Simulation summary

YRh₂Si₂ [P4/nmm, #129] was studied in r²SCAN, where its reflectance at a wavelength of 450 nm equals 45 %, its reflectance at a wavelength of 550 nm equals 49 %, its reflectance at a wavelength of 633 nm equals 49 % and its reflectance at a wavelength of 650 nm equals 49 %.

La₂Pd₆B [P-3m1, #164] was studied in r²SCAN, where its absolute value of the nuclear quadrupole coupling constant of palladium equals 179 MHz, its highest nuclear quadrupole resonance frequency of palladium equals 47.9 MHz, its main component Vzz of the EFG tensor at B equals -0.52 ×10²¹ V/m², its asymmetry parameter of the electric field gradient at B equals 0.00, its absolute value of the nuclear quadrupole coupling constant of boron equals 0.506 MHz and its highest nuclear quadrupole resonance frequency of boron equals 0.253 MHz.

HfTe₅ [Cm, #8] was studied in r2SCAN+rVV10, where its average electron effective mass equals 0.17 m_0.

La₂Pt₆Ga [C2/m, #12] was studied in r²SCAN, where its elastic constant C46 equals -2.9 GPa.

Li₃SrCrN₃ [R-3, #148] was studied in r²SCAN, where its effective mass of holes in the a–b plane equals 3.6 m_0 and its hole effective mass along [001] equals 2.0 m_0.

Within r2SCAN+rVV10, Pb₅Ga₂Cl₁₂ [C2/m, #12] is found to have a mean atoms-in-molecules (AIM) charge on Pb of 1.36 e, a mean atoms-in-molecules (AIM) charge on Ga of 0.71 e and a mean atoms-in-molecules (AIM) charge on Cl of -0.69 e.

Mg₂Ga₂SeS₄ [P-3m1, #164] was studied in r2SCAN+rVV10, where its absolute value of the nuclear quadrupole coupling constant of gallium equals 28.8 MHz, its highest nuclear quadrupole resonance frequency of gallium equals 14.4 MHz, its main component Vzz of the EFG tensor at Se equals 4.64 ×10²¹ V/m² and its asymmetry parameter of the electric field gradient at Se equals 0.00.

C13H9NO5 [P-1] was studied in HSE, where its computed electronic band gap equals 3.6 eV.